Calculated properties

Q: What does r²SCAN give for the (201) surface of V2MoO8 [C2/m] (ending in half a plane of MoO over O)?
A: The outer atoms move out from slab middle (Mo) is 0.13 Å and the outer atoms move out from slab middle (O) is 0.71 Å.

Q: What does r²SCAN with HSE06 band edges give for the point defect N(O) in triclinic Sc11Nb3O24 (scandium niobium oxide) [#1] (site 1a at 0.44 0.84 0.76, in the growth that favours it most)?
A: The formation energy with Fermi level in mid gap is 2.00 eV.

Task: estimate the r²SCAN+rVV10 result for Cd2Sn2As3P [C2].
Answer: volume 27.2 Å³/atom

Task: estimate the r²SCAN with HSE06 band edges result for Cl on O's site in Mg4ZnO5 [C2/m] (site 4i at 0.4 0 0.1, in the growth that favours it most) (remark: further charges may be stable).
Answer: formation energy with Fermi level in mid gap 2.58 eV

Q: What does r²SCAN give for the (0 1 0) surface of monoclinic Na2CrO4·4H2O [#14] (OH-terminated, with H beneath)?
A: The outer atoms move out from slab middle (O) is -0.06 Å and the outer atoms move out from slab middle (H) is -0.67 Å.

Task: estimate the r²SCAN result for the (1 1 1) surface of cubic ScTiRu2 intermetallic [#225] (terminated by a half layer of Sc, with Ru beneath).
Answer: outer atoms move out from slab middle (Sc) -0.07 Å

Q: What does HSE give for the point defect F(S) in tetragonal AgMg2InS4 (silver magnesium indium sulfide) [#121] (remark: further charges may be stable)?
A: The transition level above valence band (+1/-1) is 1.98 eV and the transition level below conduction band (+1/-1) is 0.84 eV.

Q: What does r²SCAN give for the (1 1 1) surface of cubic Ni2TiSn intermetallic [#225] (Ti-terminated, with Ni beneath and, on the other side, Ni-terminated, with Sn beneath)?
A: The mean surface energy is 1.87 J/m² and the mean tensile surface stress averaged over directions is 1.2 N/m.